DFT results

## GdHf$_{16}$VC$_9$N$_{36}$ (No. 8)
r2SCAN results
E$_f$: -1.2 eV/atom

## (1 0 -1) ZnMg$_5$O$_6$ surface (No. 12)
r2SCAN results
specific surface energy: 1.0 J/m²

## (1 0 0) Sn$_3$HfO$_8$ surface (No. 10)
r2SCAN results
specific surface energy: 1.5 J/m²

## Ga$_3$Zn$_3$V (No. 166)
r2SCAN results
shear modulus μ: 64 GPa
Young's modulus of elasticity: 159 GPa

## (1 1 0) cubic perovskite NbBaO$_3$ surface (No. 221)
r2SCAN results
WF: 3.0 eV

## Y16AlSi11 (P-4)
LDA results
bulk modulus: 77 GPa

## Mo$_2$W$_3$Y$_3$O$_{20}$ (No. 15)
r2SCAN+U results
volume: 14 Å³/atom

## Pt$_3$NiTa$_2$ (No. 47)
r2SCAN results
crystallographic density D$_x$: 18.39 g/cm³
decomposition energy (negative if stable): 32 meV per atom
energy of cohesion: 6.94 eV/atom
DOS at E$_F$: 0.53 per eV per atom

## SnZnLi$_2$S$_4$ (No. 31)
r2SCAN+rVV10 results
crystallographic density D$_x$: 3.23 g/cm³
decomposition energy (negative if stable): -1 meV per atom
energy of cohesion: 3.63 eV/atom
measured: SnZnLi2S4 (phase not stated): density 3.173 g/cm³ (calculated from X-ray cell)

## Na$_{23}$AgC$_{12}$N$_{24}$ (No. 8)
HSE06 results
calculated energy gap including spin-orbit interaction: 3.98 eV

## (11-22) ZnCd$_2$ surface (No. 164)
r2SCAN+rVV10 results
specific surface energy: 0.6 J/m²

## (0001) Al$_2$CdAg$_3$ surface (No. 187)
r2SCAN results
specific surface energy: 0.8 J/m²

## SnNi$_4$Sc (No. 216), compare: elements
PBEsol results
GGA-PBEsol bandgap E$_g$: 0.00 eV

## Sn$_8$Co$_8$MoNb$_7$ (No. 216)
r2SCAN results
volume: 17 Å³/atom

## Y$_2$SrF$_8$ (No. 12)
r2SCAN0 results
volume: 13 Å³/atom

## (1 1 2) AlZnPt$_2$ surface (No. 139)
RPBE results
ΔE_H (RPBE): -0.11 eV